formula; method; result
O-covered Ag(111) under a strain of -4.5%; the mean of r²SCAN and BEEF-vdW; "adsorption energy of oxygen at a coverage of 1/4 ML -0.148 eV; work function shift at 1/4 ML coverage 1.72 eV; energy cost of switching the first and second atomic layers with O on the surface 0.00 eV atom⁻¹"
sulfur impurity replacing germanium at site 15, surrounded by 5 Ti and 1 Ge, inside the amorphous Ti0.50(Si,Ge)0.50 film contacting Si0.5Ge0.5 (wide sample 7); PET-MAD (a learned potential, unrelaxed); segregation energy ΔE_seg vs. bulk -2.40 eV
As migration along Si³⁺–O–Si³⁺ at the Si(111)/SiO2 interface under +6.0% strain (model A, across site 36, Si–O–Si angle 152°); PET-MAD (a learned potential); "final-state energy relative to the initial state of the hop -0.0687 eV; migration energy 0.776 eV"
BF insertion step at the H3Si–SiH2Cl bond; OrbMol (a learned potential, on PBE0 structures); "barrier to insertion 67.58 kJ/mol; reaction energy ΔE -144.70 kJ/mol; singlet-triplet energy gap ΔE_ST of the attacker 262.59 kJ/mol"
oxygen on Hf(0001) at -2% strain; r²SCAN (VASP, four layers); "adsorption energy of oxygen at a coverage of 1/4 ML -6.45 eV; work function shift at 1/4 ML coverage -0.32 eV; vertical vibrational frequency of oxygen at a coverage of 1/4 monolayer 445 cm^-1"
wide sample 10 of the a-Ti0.50(Si,Ge)0.50/Si0.5Ge0.5 contact stack with Se in place of Si in the film (site 36, coordination shell of 5 Ti, 2 Ge and 1 Si); PET-MAD (a learned potential, unrelaxed); segregation energy ΔE_seg vs. bulk -1.39 eV
Σ5(310) grain boundary in Ir with B at interstitial site 1 and C at interstitial site 2; r2SCAN; "GB segregation energy E_seg per defect -1.73 eV; GB energy -0.669 J/m2; excess free volume 0.704 angstrom; specific grain boundary resistance 0.8262 fΩ m²"
wide model 7 of the a-Ti0.50Si0.50/Si interface with Al_Si in plane 4 (site 8, 4 Si in the first shell); r2SCAN; "extra volume due to the impurity atom 2.28 Å³; E_res after dopant removal 0.00073 eV; size of the volume change retained after the dopant is taken out 0.24 Å³"
interfacial Si diffusion step in C-substituted Si(110)/SiO2 model D (route Si²⁺–O–C, C at the Si³⁺ position, across #12, θ(Si–O–Si) = 134°); r²SCAN (CP2K, relaxed, arrangements: 3); "defect formation energy relative to the atom in c-Si 2.34 eV; final-state energy relative to the initial state of the hop -1.04 eV"
Be migration along O-Si⁴⁺-O at the Si(001)/SiO2 interface under +5.0% strain (model B, around site 6, Si-O-Si angles 128° and 131°); PET-MAD (a learned potential); "final-state energy relative to the initial state of the hop 0.190 eV; migration energy 2.10 eV"
arsenic dopant replacing silicon at site 4 of atomic plane 4 (coordinated by 4 Si) at the interface between silicon and amorphous Ti0.50Si0.50, sample 9; a tunnelling model on r²SCAN (VASP, relaxed); log10(contact resistivity in ohm-cm²) -9.50
substitutional Sb on Si site 1 (3 Ge and 1 Si neighbors) in layer 1 of the a-Ti0.50(Si,Ge)0.50/Si0.5Ge0.5 interface (sample 15); r2SCAN; "extra volume due to the impurity atom 9.31 Å³; E_res after dopant removal 0.00058 eV; size of the volume change retained after the dopant is taken out 0.031 Å³"
O2 on Ir(111), with oxygen at 3/8 ML, beside the pair; the mean of r²SCAN and BEEF-vdW; "E_act (O2 diss.) 0.25 eV; O2 dissociative chemisorption energy -1.69 eV; work function before O2 adsorption 6.06 eV"
In_Si in the film at the a-Mo0.33Si0.67/Si interface (sample 3, site 4, neighbors: 4 Mo, 2 Si); PET-MAD (a learned potential, unrelaxed); segregation energy ΔE_seg vs. bulk -0.102 eV
Σ13(510) boundary in tungsten decorated with sulfur at interstitial void 1; r²SCAN (CP2K, on a learned potential's structure); specific grain boundary resistance 1.132 fΩ m²
ruthenium (10-15) grain boundary co-doped with sulfur (interstitial site 3 and the tight substitutional site) and carbon (the loose substitutional site); PET-MAD (a learned potential); "GB segregation energy E_seg per defect -0.573 eV; GB energy 0.839 J/m2; excess free volume 1.06 angstrom"